DFT results

* gaseous CFBrI2, name: bromofluorodiiodomethane: ωB97X-D3(BJ) I-C-I angle 111 degrees